[transition-state theory on optB88-vdW//r2SCAN+rVV10] bare W(110), reaction [Cl]* + Hf(NMe2)4 → NMe2* + [Cl]Hf(NMe2)3 (Hf(NMe2)4 = tetrakis(dimethylamido)hafnium) at a full inhibitor layer of trichloro(propyl)silane (bound by Si(nPr)Cl3 → SiC3H7* + 3 Cl*; 1.3 per nm²), 1.48 nm² cell, gas at 10 Pa (remark: not checked against measurements; from a constrained structure, not a true saddle; with estimated vibrations): activation energy of the reaction from the adsorbed state, from the local Arrhenius slope at 250 °C = 0.59 eV, log k (base 10, k in s⁻¹) for the surface reaction from the adsorbed state at 250 °C = 7.4, log10 of the fraction of impinging molecules that react at 250 °C = -1.7
[r2SCAN on r2SCAN+rVV10 geometries] a-Si3N4 with 4.3 NH2 sites and 4.3 NH sites per nm² of surface, O atom (in CO; bonded to C) of reacted CO (inserted into a surface Si-N bond), surface concentration Γ = 0.86 nm⁻² (remark: one small patch, and a learned potential made the glass; the surface is metastable, as it has a lower form; other products may be lower): Bader charge on O in the ground state = -1.22 e, Bader charge on core-ionised O, counting the hole's positive charge = -0.70 e, adsorbate Bader electron gain in the core-hole state (overstates charge transfer) = 0.48
[r2SCAN+rVV10] amorphous SiCN:H with a hydrogen content of 39 at.% (simulation cell Si36N22C28H54), reaction Si-H + HBr → Si-Br + H2 of one molecule with one Si-H bond, at one 1.47 Å bond picked as typical, with the attacked Si bonded to 1 H and 3 N, and the leaving H to 1 Si, at the transition state (remark: the glass is a bond-switching model): q_Bader(attacked Si) = 2.97 e, AIM charge on the departing hydrogen atom = -0.19 e, Bader charge of the molecule-derived Br = -0.63 e, Bader charge on the transferred H atom = 0.08 e
[B3LYP-D4/C-PCM with no outer waters] [Ru(C6H4O2)(OH)(H2O)3] in aqueous solution, octahedral, doublet, ligand bound by 2 phenolic O; ligand, in any protonation state: catecholate: distance from the most positive H to its bonded O atom = 0.972 Å, zero-point vibrational energy = 461.0 kJ mol⁻¹, Ru coordination number = 6